Calculated properties

Crystal	System	Functional	Remark	Result
(0001) face of beta-Si3N4 carrying 6.0 NH2 and 6.0 NH groups per square nanometer	etch step (*N)2(*NH)Si(CF3) + H2O(g) → (*N)2(*NH)Si(OH) + CHF3(g) (H2O replacing CF3), in-plane cell area of 1.50 nm²	RPBE//r2SCAN+rVV10	not checked against measurements	reactant adsorption energy (negative if bound) -0.04 eV; net energy change from isolated reactants to isolated products -1.67 eV
hydrogen-terminated germanium (111) with one Ge-H bond per top-layer atom	etch step (*Ge)SiH2F + HCl(g) → *GeH + SiH2ClF(g) (HCl breaking the last Si-Ge back bond), in-plane cell area of 1.25 nm²	r2SCAN+rVV10	not checked against measurements	reactant adsorption energy (negative if bound) -0.22 eV; net energy change from isolated reactants to isolated products -0.69 eV; reaction energy before product desorption (relative to isolated reactants) -0.88 eV; desorption energy of the gas-phase product 0.19 eV